DFT results

Within DLPNO-CCSD(T)/CBS//B3LYP-D4 plus ωB97M-V/SMD solvation, the aqueous-phase Si-O bond-breaking reaction between the HF2⁻ anion and Si(OH)F2-OH (3 further explicit waters, etchant at 1 mol/L, associative path) (remark: this method missed its lab check) is found to have a complexation free energy at 25 °C (reactant complex minus separated reactants) of 3.9 kJ mol⁻¹, a Gibbs energy of activation Δ‡G for TS1 measured from the isolated reactants (formation of the Si-F bond, 25 °C) of 19.0 kJ mol⁻¹, a free energy of intermediate 1 (adduct) at 25 °C with respect to the separated reactants of -4.1 kJ mol⁻¹, a ΔG_TS2 (Si-O bond forming + H transfer, T = 25 °C, relative to the free reactants) of 25.0 kJ mol⁻¹, a free energy of intermediate 2 (an adduct) with respect to the isolated reactants at 25 °C of 21.3 kJ mol⁻¹ and a Gibbs energy ΔG at 25 °C of transition state 3 (silicon–oxygen bond cleavage accompanied by hydrogen transfer) referenced to infinitely separated reactants of 28.8 kJ mol⁻¹. the gas-phase silylation Rh(C2H4)2Cp + SiH4 → Rh(C2H4)2(SiH3) + CpH was studied in r2SCAN-D4//ωB97X-D3(BJ) (remark: not checked against measurements), where its ΔH_rxn at 298 K equals 98.6 kJ mol⁻¹. Lu5Tl3 (P63/mcm) (r2SCAN structure) was studied in r2SCAN + SOC, where its average Fermi velocity equals 1.91 ×10⁵ m/s. Mo(CO)6 adsorbed on a full inhibitor layer of methanesulfonic acid (bound by MeSO3H → CH3SO3* + ½ H2; 5.9 per nm²) on bare Mo(110) slab (1.54 nm² cell, gas at 10 Pa) was studied in transition-state theory on r2SCAN+rVV10 (remark: not checked against measurements; with estimated vibrations), where its log10 θ_eq of the intact molecule at 250 °C, neglecting reactions equals -8.6. Within ωB97X-D3(BJ), gaseous RhH3 (name: rhodium trihydride) is found to have an E_ZPE of 0.570 eV. Within a collision-limit estimate on ωB97M-V//PBE0-D3(BJ) with Lindemann falloff, the gas-phase reaction Al(Me-amd)Cl2 → Al(Me-amd)Cl + Cl (Me-amd: N,N'-dimethylacetamidinate) (remark: not checked against measurements) is found to have a lg(k_upper / s⁻¹) at 300 °C, 100 Pa of N2 of -31.1. Within LAK on r2SCAN geometries, an H atom (neighbours Ga at 1.67 Å (which has 4 O), In at 2.03 Å (5 O); nearest O at 2.50 and 2.64 Å) at an O vacancy holding two H (charge +2; as one H on metal and a hydroxyl; the missing O was bonded to 3 In and 1 Ga; nearest metals Ga at 1.7 Å, In at 2.3 Å, In at 2.6 Å, In at 2.9 Å and In at 3.3 Å) in a-InGaZnO (In:Ga:Zn = 3:1:1) (remark: such values missed their lab check, which had only other elements; a learned potential made the glass) is found to have a ²H quadrupolar coupling constant (C_Q) of 0.061 MHz and a quadrupolar asymmetry of 0.29. Within transition-state theory on HSE06-D3(BJ)//r2SCAN+rVV10, the reaction P(SiH3)3(g) + Cl* → P(SiH3)2* + SiH3Cl(g) (exchange with a surface group; the two bonds swap partners) at a surface Ge atom next to Ge on Cl/Si(001)-(2×1) (2.36 nm² cell) (remark: not checked against measurements) is found to have a log10 r (r in s⁻¹ per free site), from the gas phase at 1 Torr and 400 °C of -4.9, a log10 r (r in s⁻¹ per free site), from the gas phase at 1 Torr and 600 °C of -4.1, a log10 r (r in s⁻¹ per free site), from the gas phase at 1 Torr and 800 °C of -3.5, a log10 r (r in s⁻¹ per free site), from the gas phase at 1 Torr and 1000 °C of -3.1, a log10[k(400 °C)/s⁻¹], starting from the adsorbed state of 3.4 and a log10[k(600 °C)/s⁻¹], starting from the adsorbed state of 4.8. the gas-phase reaction MoOF4 + Si(OH)(OSiH3)3 → MoO(OSi(OSiH3)3)F3 + HF (second reactant: a molecular model of a lone silanol; surface modeled: silica) was studied in ωB97M-V//ωB97X-D3(BJ), where its ratio of the Eckart tunneling-corrected to the uncorrected rate constant for the highest TS at 100 °C equals 1.5, its ratio of the Eckart tunneling-corrected to the uncorrected rate constant for the highest TS at 200 °C equals 1.3, its ratio of the Eckart tunneling-corrected to the uncorrected rate constant for the highest TS at 300 °C equals 1.2 and its ratio of the Eckart tunneling-corrected to the uncorrected rate constant for the highest TS at 400 °C equals 1.1. Within r2SCAN-D4//ωB97X-D3(BJ), the gas-phase dissociative electron attachment e⁻ + SeO2F2 → SeOF2⁻ + O (remark: not checked against measurements) is found to have a thermodynamic threshold (T = 0 K) of 0.22 eV. the dissociative (e,2e) reaction of gas-phase TeO2F2 leading to neutral TeOF2 and the O⁺ ion was studied in B2GP-PLYP-D3(BJ)//ωB97X-D3(BJ) (remark: not checked against measurements), where its thermodynamic threshold (T = 0 K) equals 15.41 eV. Within HSE06 (relaxed in HSE06) + transition-state theory with r2SCAN prefactors, an O vacancy in amorphous In-Ga-Zn oxide (In:Ga:Zn = 4:1:1) (174-atom sample no. 3) (remark: a learned potential made the glass; not checked against measurements) is found to have an Arrhenius activation energy of the defect diffusivity (q = +2, 100–400 °C) of 1.02 eV and a log10 of the Arrhenius prefactor of the diffusivity in cm²/s for charge +2 between 100 and 400 °C of -2.3. Within r2SCAN meta-GGA, an In atom (with a share of the trapped electrons; neighbours O at 2.11, 2.17, 2.28, 2.40 and 2.44 Å; nearest metal Zn at 2.81 Å; 2.78 Å from the defect) at interstitial H (charge -1; as a hydroxyl; nearest metals Ga at 2.3 Å, Zn at 2.5 Å, In at 2.7 Å, In at 2.8 Å and Zn at 2.8 Å) in a-InGaZnO (In:Ga:Zn = 2:1:1) (remark: a learned potential made the glass; it may ionize in a larger cell; metals trap two of the electrons, and in HSE06 such forms are almost never as stable as charge +1; includes a lasting rearrangement of the glass) is found to have a defect-induced increase in the s-electron population of the atom's sphere of 0.09. the antiphase boundary on (1 1 0) with displacement vector 1/2[1 -1 0] in L12 Al3Lu was studied in r2SCAN + Landauer transport (remark: this method missed its lab check on pure metals' clean boundaries), where its specific resistance (resistance × area) equals 1.47 fΩ m², its mean electron reflectance equals 45.7 % and its Landauer G/A equals 0.3102 ×10¹⁵ S/m². An O atom (bonded to C, and to Zn of the surface) of intact adsorbed Mo(CO)6 on pristine surface of amorphous InGaZnO4 (coverage 0.86 per nm²) was studied in PBEsol ΔSCF on r2SCAN+rVV10 geometries (remark: not checked against measurements; one small patch, and a learned potential made the glass), where its core-level O 1s binding-energy shift (relative to O bonded to C in gaseous hexacarbonylmolybdenum) equals -0.19 eV. tetragonal (P42/nmc) Hf0.5Zr0.5O2 with Ge on 6.25% of the cation sites and uncompensated vacancies on 1.56% of the O sites (stress-free, one quasi-random Hf15Zr15Ge2O63 cell) was studied in GGA-PBEsol (remark: the same calculation in r2SCAN+rVV10 missed its lab check; the tetragonal cell is distorted, and is tetragonal only on average), where its total energy relative to the ferroelectric orthorhombic phase (Pca21) equals 5.4 meV per formula unit. One triplet O2 molecule in hydrogenated a-SiCN containing 21 atom % H (Si46N32C26H28 supercell) was studied in r2SCAN+rVV10 (remark: not checked against measurements; the glass is a bond-switching model; the search can miss sites where the gas takes an electron or reacts; for the intact gas, which may also react with the glass; may be too low, as a cell with no path isn't counted; in some cells another electronic state may be lower), where its median permeation barrier over 3 cells (highest point on the lowest-barrier path through the glass, relative to the free gas) equals 1.14 eV, its median ZPE-corrected permeation barrier over 3 cells, from the free gas to the highest point of the easiest path through the amorphous network equals 1.18 eV, its median percolation barrier for diffusion through 3 glass cells, each measured from its deepest site equals 1.47 eV and its diffusion barrier including zero-point energy, from the lowest-energy site to the top of the easiest path through the glass (median over 3 cells) equals 1.50 eV. Within HSE06 hybrid DFT, C_i in alpha-As2Te3 (C2/m) (remark: a charge may not be stable; a lower state may be missing; spin-orbit coupling matters here, and is left out; this method missed its lab check) is found to have a transition level ε(+4/+2) measured from the VBM of 0.19 eV, a transition level ε(+4/+2) measured down from the CBM of 0.57 eV, a transition level ε(+2/+1) measured from the VBM of 0.24 eV and a transition level ε(+2/+1) measured down from the CBM of 0.52 eV. Within r2SCAN ΔSCF, a N_O-V_O pair in m-HfO2 (charge -1, on the O site with 4 Hf at 2.14 to 2.25 Å, atom: N with 4 Hf at 2.08 to 2.19 Å and 2 O at 2.56 to 2.68 Å, part of the defect) (remark: such values missed their lab check) is found to have a N 1s core-level binding energy shift relative to substitutional N on the O site in charge state -1 of 0.06 eV, a N 1s initial-state CLS vs. N_O (q = -1) of 0.14 eV and a final-state contribution to the N 1s core-level shift relative to N on the O site in charge state -1 of -0.08 eV. Randomly placed interstitial O atoms in Ni2Si (Pnma) (12.0 per 100 lattice sites, atoms at rest, averaged over directions) was studied in r2SCAN + Kubo-Greenwood on PBEsol geometries (remark: not checked against measurements; a cell changed shape, which a film might not allow; not fully relaxed), where its residual resistivity ρ_0 equals 192 μΩ-cm and its residual electrical resistivity normalized by defect concentration equals 16 μΩ cm per % of sites. A free-standing (110) nanofilm (thickness 1.21 nm) of Rh (Fm-3m) (9 atomic layers, with 9.8 Cl atoms/nm² adsorbed in an ordered layer on the top face) was studied in r2SCAN meta-GGA (remark: this method missed its lab check on elements' work functions; magnetic here, unlike the bulk, perhaps spuriously), where its WF (avg. of top and bottom faces) equals 4.94 eV. Within optB88-vdW//rev-vdW-DF2, the reaction AlH(EtCp)* → AlH* + (EtCp)* on Al/Ir-terminated IrAl(110) (remark: this method puts whole depositions too far uphill) is found to have a ΔE_rxn (species adsorbed separately) of -0.03 eV. Within transition-state theory on ωB97M-V//r2SCAN+rVV10, WF6 adsorbed on a full inhibitor layer of (dimethylamino)trimethylsilane (bound by SiMe3(NMe2) + H* → SiC3H9* + C2H7N; 2.8 per nm²), less one molecule per cell, on amorphous SiO2 with 4.1 OH per nm² (1.45 nm² cell, gas at 10 Pa) (remark: not checked against measurements; one patch of a glass that a learned potential made; the slab has a lower form; with estimated vibrations) is found to have a log10 θ_eq of the intact molecule at 400 °C, neglecting reactions of -9.6. Within RPBE + transition-state theory with r2SCAN vibrations, the Ni vacancy on Al/Ni-terminated D513 Ni2Al3(01-11) (ideal cut, lowest-energy termination) (remark: the same calculation in r2SCAN missed its lab check on pure metals' adatoms; a lower path may exist; this ideal face wouldn't be stable in equilibrium) is found to have a log10[D_d (cm²/s)] across [100] at T = 300 °C of -20.3, a log10(δD_s / cm³ s⁻¹) at 100 °C across [100], stoichiometric crystal of -41.5, a log10(δD_s / cm³ s⁻¹) at 300 °C across [100], stoichiometric crystal of -29.9 and a log10(δD_s / cm³ s⁻¹) at 400 °C across [100], stoichiometric crystal of -26.7. Within transition-state theory on r2SCAN+rVV10, one adsorbed In atom on the bare (110) surface of InP (remark: this method missed its lab check on barriers) is found to have a single-path hopping rate in the second most favourable direction at 25 °C of 1300 s⁻¹, a single-path hopping rate in the second most favourable direction at 100 °C of 85000 s⁻¹, a single-path hopping rate in the second most favourable direction at 250 °C of 1e+07 s⁻¹ and a single-path hopping rate in the second most favourable direction at 400 °C of 1.5e+08 s⁻¹. Within ωB97X-D3(BJ), the gas-phase protolysis MoO2Br2 + N2H4 → MoO2(NH2NH)Br + HBr is found to have a reaction entropy ΔS_r (298 K, 1 bar) of -13.7 J/(mol K) and a ΣZPE(products) − ΣZPE(reactants) of -12.5 kJ mol⁻¹. N-bonded H_i⁺ at the (10-10) 180° domain wall in w-GaN (the zigzag inversion boundary IDB*, charge +1, one defect per 99 Å² of wall) was studied in HSE06 on r2SCAN+rVV10 geometries (remark: not checked against measurements; uncorrected for its images' field, which can attract the wall), where its defect-to-DW binding energy (positive means attraction) equals 0.552 eV and its magnitude of ΔE between the domains on either side of the wall equals 0.000 eV. Within RPBE on r2SCAN geometries, a vacancy of Ru in amorphous Ru72B28 (mean over sites) (remark: not checked against measurements; a learned potential made the glass; sites were chosen for an easy hop of the host's atom) is found to have a vacancy migration barrier via a neighboring Ru atom of 0.70 eV. Within r2SCAN meta-GGA, the bcc Mo(110) / Lu-terminated C15 Al2Lu(111) junction (listed from the bottom up, matched at 14:4 surface cells, strained by up to 2.9%, close-packed rows parallel) (remark: an idealized interface) is found to have a d_int between the lower Mo and the upper Al2Lu of 1.92 Å, a shortest Mo-Al distance between the lower Mo and the upper Al2Lu of 2.58 Å and a shortest Mo-Lu distance between the lower Mo and the upper Al2Lu of 2.68 Å. An O atom (neighbours Ga at 1.86 Å (which has 4 O), In at 2.04 Å (5 O), In at 2.13 Å (6 O); 3.12 Å from the defect) at an O vacancy holding one H (charge -1; as H on metal; the missing O was bonded to 2 In and 1 Ga; nearest metals In at 1.8 Å, In at 2.2 Å, Ga at 2.9 Å, Ga at 3.2 Å and Ga at 3.2 Å) in amorphous InGaO_x (In/Ga = 2/1) was studied in r2SCAN ΔSCF (remark: not checked against measurements; a learned potential made the glass; it may ionize in a larger cell; metals trap two of the electrons, and in HSE06 such forms are almost never as stable as charge +1; without the cell's charged background, about 0.2 eV higher per unit of positive charge), where its O 1s core-level binding energy shift relative to the O average in the defect-free film equals 0.05 eV. a pair of neutral Be and Cr atoms in vacuum (lowest electronic state found, relative to the separate atoms) was studied in scalar-relativistic Hartree-Fock (remark: not checked against measurements), where its pair interaction energy at an interatomic distance of 0.3 Å equals 900.6 eV, its pair interaction energy at an interatomic distance of 0.35 Å equals 616.9 eV, its pair interaction energy at an interatomic distance of 0.4 Å equals 439.9 eV, its pair interaction energy at an interatomic distance of 0.45 Å equals 325.1 eV, its pair interaction energy at an interatomic distance of 0.5 Å equals 246.9 eV and its pair interaction energy at an interatomic distance of 0.6 Å equals 147.9 eV. Within ωB97M-V//ωB97X-D3(BJ), the gas-phase dissociation ZnCl2(NCMe)⁻ (in loosely held pieces) → ZnCl(NCMe)⁻ (as loosely held pieces) + Cl (NCMe: acetonitrile) (remark: not checked against measurements) is found to have an E_diss at 0 K of 3.37 eV.